Simulation summary

* 4H-SiC in P63mc, N on C's site next to a vacancy of C, on the hexagonal site of C and the quasi-cubic site of C, net spin 0 μB at charge +1 and 1 μB at charge 0, in a metastable form at charge 0: r2SCAN (remark: the carrier changes its orbital on the way; such barriers missed their lab check, and real ones can be far lower) Marcus barrier for conduction-band electron capture by the +1 charge state 0.03 eV, classical barrier to hole trapping by the defect in charge state 0, from configuration-coordinate curves 0.84 eV, Marcus hole-capture barrier, q = 0 0.53 eV
* AsGa, Te replacing As complexed with a Ga-site vacancy, net spin 2 μB at charge 0 and 1 μB at charge -1: HISS (remark: such barriers missed their lab check, and real ones can be far lower) Marcus barrier for conduction-band electron capture by the 0 charge state 1.33 eV, Marcus hole-capture barrier, q = -1 0.04 eV
* AlN, Na replacing Al, net spin 3 μB at charge +1 and 2 μB at charge 0: r2SCAN (remark: the spin is unsure; such barriers missed their lab check, and real ones can be far lower) Marcus hole-capture barrier, q = 0 0.00 eV
* cubic In2O3, Se replacing O, net spin 0 μB at charge +2 and 1 μB at charge +1: HISS (remark: one charge is never the lowest (negative U); the host also self-traps holes; from an extrapolated curve; such barriers missed their lab check, and real ones can be far lower) Marcus hole-capture barrier, q = +1 0.06 eV
* β-Ga2O3 in C2/m, K on Ga's site, on the Ga site with 4 O neighbours at a mean 1.84 Å, net spin 4 μB at charge +2 and 3 μB at charge +1, in a metastable form at charge +1: HSE06 (remark: the same atoms are lower as another defect; the spin is unsure; the host also self-traps holes; from an extrapolated curve; such barriers missed their lab check, and real ones can be far lower) Marcus hole-capture barrier, q = +1 0.14 eV
* diamond cubic Si in Fd-3m, Sn on Si's site next to Te on Si's site, net spin 0 μB at charge +2 and 1 μB at charge +1: DD-r2SCAN (remark: other motions may carry the capture; such barriers missed their lab check, and real ones can be far lower) Marcus barrier for conduction-band electron capture by the +2 charge state 1.06 eV
* GaN, O replacing N complexed with a Ga-site vacancy, net spin 2 μB at charge 0 and 1 μB at charge -1: HISS (remark: the spin is unsure; such barriers missed their lab check, and real ones can be far lower) Marcus barrier for conduction-band electron capture by the 0 charge state 0.73 eV, Marcus hole-capture barrier, q = -1 0.46 eV
* BN in F-43m, no. 216, B-on-N antisite, net spin 0 μB at charge +4 and 1 μB at charge +3: DD-r2SCAN (remark: one charge is never the lowest (negative U); an unsure charge correction; such barriers missed their lab check, and real ones can be far lower) Marcus barrier for conduction-band electron capture by the +4 charge state 1.98 eV, classical barrier to hole trapping by the defect in charge state +3, from configuration-coordinate curves 0.10 eV, Marcus hole-capture barrier, q = +3 0.07 eV
* baddeleyite-type HfO2, Al replacing Hf complexed with an O-site vacancy, on the O site with 4 Hf neighbours at a mean 2.20 Å, net spin 0 μB at charge -1 and 1 μB at charge -2: HISS (remark: the pair isn't bound at some charges; from an extrapolated curve; such barriers missed their lab check, and real ones can be far lower) Marcus barrier for conduction-band electron capture by the -1 charge state 0.12 eV
* hexagonal La2O3, Sn replacing La, net spin 0 μB at charge -1 and 1 μB at charge -2, in a metastable form at charge -1: r2SCAN (remark: one charge is never the lowest (negative U); one charge would lose its carrier to a band; the host also self-traps holes; from an extrapolated curve; such barriers missed their lab check, and real ones can be far lower) Marcus hole-capture barrier, q = -2 1.23 eV